Task: estimate the DFT-PBEsol result for a (100) film of RhIr8 (~8 Å thick ({110} of the parent cubic lattice)).
Answer: cell parameter a 3.826 Å, cell parameter along the b axis 8.111 Å, ⟨d_NN⟩ 2.593 Å and thickness d from the bottommost to the topmost atom 6.505 Å

Task: estimate the DFT-r2SCAN result for Bi at the Ca position in Nb2CaSrO6 (No. 121) (1 out of 4).
Answer: cell parameter a 5.620 Å, cell parameter along the c axis 8.090 Å, mean distance between the dopant and its 8 nearest neighbours 2.905 Å and change in average atomic volume 0.395 %

Q: What does DFT-r2SCAN give for Ga2Ta3N (No. 213)?
A: The cell parameter a is 6.980 Å.

Q: What does DFT-r2SCAN give for As at the S position in Ag4TeO4S (No. 198) (1 out of 4)?
A: The cell parameter a is 8.759 Å, the mean distance between the dopant and its 4 nearest neighbours is 1.699 Å and the change in average atomic volume is 0.627 %.

Task: estimate the DFT-r2SCAN result for As at the Mg position in β-magnesium silicide (1 out of 32).
Answer: cell parameter a 6.336 Å, mean distance between the dopant and its 4 nearest neighbours 2.713 Å and change in average atomic volume -0.120 %

Task: estimate the DFT-PBEsol result for W at the Ti position (10-fold site) in Co5Ti3 (No. 65) (1 out of 12).
Answer: cell parameter a 6.430 Å, cell parameter along the b axis 7.622 Å, cell parameter along the c axis 3.848 Å, mean distance between the dopant and its 10 nearest neighbours 2.503 Å and change in average atomic volume 0.258 %

Q: What does DFT-r2SCAN give for Al at the Si position in Mo3V3Si2 (No. 155) (1 out of 8)?
A: The cell parameter a is 6.769 Å, the cell parameter along the c axis is 8.287 Å, the mean distance between the dopant and its 12 nearest neighbours is 2.697 Å and the change in average atomic volume is 0.662 %.

Task: estimate the DFT-r2SCAN result for Ta substituting for Fe (next to 4 Fe and 4 Ge) in Fe3Ge (Fm-3m) (1 in 24).
Answer: cell parameter a 5.797 Å, mean distance between the dopant and its 8 nearest neighbours 2.629 Å and change in average atomic volume 2.369 %

Q: What does DFT-r2SCAN give for Al3RhY3Ge2 (No. 189)?
A: The cell parameter a is 6.952 Å, the cell parameter along the c axis is 4.228 Å, the mass density is 5.591 g/cc, the ⟨d_NN⟩ is 2.744 Å and the average distance from Al to its 6 nearest neighbors is 2.717 Å.

Task: estimate the DFT-r2SCAN result for In3Y (No. 12).
Answer: cell parameter a 11.42 Å, cell parameter along the b axis 6.593 Å and cell parameter along the c axis 8.720 Å

Task: estimate the DFT-r2SCAN result for Hf4NbCN4 (R3m).
Answer: cell parameter a 3.203 Å and cell parameter along the c axis 39.12 Å

Task: estimate the rev-vdW-DF2 result for Te3P4 (No. 12).
Answer: cell parameter a 6.678 Å, cell parameter along the b axis 3.829 Å, cell parameter along the c axis 12.50 Å, mass density 5.343 g/cc, ⟨d_NN⟩ 2.662 Å and average distance from P to its 3 nearest neighbors 2.599 Å

Task: estimate the DFT-r2SCAN result for ZnPdLaGe2 (No. 119).
Answer: cell parameter a 4.266 Å and cell parameter along the c axis 10.63 Å

Task: estimate the DFT-HSE06 result for K2TeBr4I2 (No. 12).
Answer: cell parameter a 13.68 Å, cell parameter along the b axis 7.798 Å, cell parameter along the c axis 8.021 Å, mass density 3.643 g/cc, ⟨d_NN⟩ 2.920 Å and average distance from K to its 5 nearest neighbors 3.480 Å

Task: estimate the DFT-r2SCAN result for LiSc2NbN4 (Fmm2).
Answer: cell parameter a 6.216 Å, cell parameter along the b axis 9.043 Å and cell parameter along the c axis 6.221 Å

Task: estimate the DFT-r2SCAN result for CoPd (P3m1).
Answer: cell parameter a 5.334 Å and cell parameter along the c axis 12.78 Å

Task: estimate the DFT-PBEsol result for WTi7Si5Ge3 (Pm).
Answer: cell parameter a 7.522 Å, cell parameter along the b axis 3.542 Å and cell parameter along the c axis 8.845 Å

Task: estimate the DFT-r2SCAN result for Sn at the Al position in AlAgRuMo5 (No. 25) (1 out of 4).
Answer: cell parameter a 4.949 Å, cell parameter along the b axis 4.996 Å, cell parameter along the c axis 4.996 Å, mean distance between the dopant and its 12 nearest neighbours 2.826 Å and change in average atomic volume 1.117 %

Q: What does DFT-r2SCAN give for Sb at the Ti position in AlTi3C (No. 12) (1 out of 21)?
A: The cell parameter a is 5.919 Å, the cell parameter along the b axis is 5.917 Å, the cell parameter along the c axis is 4.183 Å, the mean distance between the dopant and its 2 nearest neighbours is 2.231 Å and the change in average atomic volume is 1.243 %.

Q: What does DFT-r2SCAN give for Pb at the In position (next to 2 P and 2 S) in In3CuP2S2 (No. 115) (1 out of 12)?
A: The cell parameter a is 4.109 Å, the cell parameter along the c axis is 11.29 Å, the mean distance between the dopant and its 4 nearest neighbours is 2.704 Å and the change in average atomic volume is 1.554 %.

Task: estimate the DFT-r2SCAN result for Ag at the Zn position (site 3 of 3) in α-zinc phosphide (No. 137) (1 out of 24).
Answer: cell parameter a 8.024 Å, cell parameter along the c axis 11.39 Å, mean distance between the dopant and its 3 nearest neighbours 2.488 Å and change in average atomic volume 0.284 %

Task: estimate the DFT-r2SCAN result for Cd6MgSeTe6 (No. 160).
Answer: cell parameter a 4.580 Å and cell parameter along the c axis 78.56 Å

Task: estimate the DFT-r2SCAN result for Cd2Zn3S5 (Cm).
Answer: cell parameter a 6.805 Å, cell parameter along the b axis 19.90 Å and cell parameter along the c axis 3.922 Å

Task: estimate the DFT-r2SCAN result for AlBN2 (No. 156).
Answer: cell parameter a 2.857 Å and cell parameter along the c axis 4.648 Å